Simulation summary

| Formula | Symmetry | Case | Method | Remark | Result |
|---|---|---|---|---|---|
| ordered Mg0.5Zn0.5Ni2 | F-43m | B_i^{×}, 24-atom cell | HISS | - | density of states within about 0.4 eV of the Fermi level 0.458 states/eV per atom |
| La2Cu4P3 | I-4m2 | - | r²SCAN+SOC | - | density of states within about 0.4 eV of the Fermi level 0.447 states/eV per atom |
| PtNi5Al6 | Pmmm | - | AM05 | - | density of states within about 0.4 eV of the Fermi level 0.424 states/eV per atom |
| Y3RuAl3Sn2 | P31m | V_Y^{×}, 27-atom cell | HSE06 | - | density of states within about 0.4 eV of the Fermi level 0.335 states/eV per atom |
| PtGaGe | F-43m | V_Ga^{×}, 24-atom cell | SCAN+rVV10 | doubtful | density of states within about 0.4 eV of the Fermi level 0.391 states/eV per atom |
| LaPt3Sn | P2 | - | vdW-DF-cx | - | density of states within about 0.4 eV of the Fermi level 0.413 states/eV per atom |
| Co7Ga | Fm-3m | Pb_Ga, 1 in 4 | PBEsol | - | density of states within about 0.4 eV of the Fermi level 1.371 states/eV per atom; spin polarisation near the Fermi level -58.01 %; net spin moment of the cell 39.97 μB; largest spin moment on one atom 1.615 μB |
| Hf3Zr3CN3 | Cm | V substituting for Hf (next to 3 N), 1 in 9 | PBEsol | - | density of states within about 0.4 eV of the Fermi level 0.541 states/eV per atom |
| CaLaZn | I4mm | Ca_Zn^{×}, 27-atom cell | HISS | - | density of states within about 0.4 eV of the Fermi level 0.774 states/eV per atom |
| Ta2NbW4 | Cm | Nb_Ta^{×} (14-fold site), 28-atom cell | r2SCAN | - | density of states within about 0.4 eV of the Fermi level 0.638 states/eV per atom |
| La2AgAl7 | P-4m2 | Ge_Al (site 2 of 5), 1 in 28 | PBEsol | - | density of states within about 0.4 eV of the Fermi level 0.398 states/eV per atom |
| Ti4AuIn3 | P4/mmm | Al_In (site 2 of 2), 1 in 12 | HSE06 | - | density of states within about 0.4 eV of the Fermi level 0.624 states/eV per atom |
| Nb3Mo9Al4 | P-4m2 | V_Mo^{×} (site 3 of 3), 32-atom cell | LAK | - | density of states within about 0.4 eV of the Fermi level 0.600 states/eV per atom |
| TaSi3C4 | Amm2 | Nb_Ta, 1 in 4 | r2SCAN | - | density of states within about 0.4 eV of the Fermi level 0.264 states/eV per atom |
| Au2Ga2Sn | P63/mmc | - | r²SCAN+SOC | - | density of states within about 0.4 eV of the Fermi level 0.292 states/eV per atom |
| Ti4AgC3 | P63/mmc | - | LDA | - | density of states within about 0.4 eV of the Fermi level 0.477 states/eV per atom |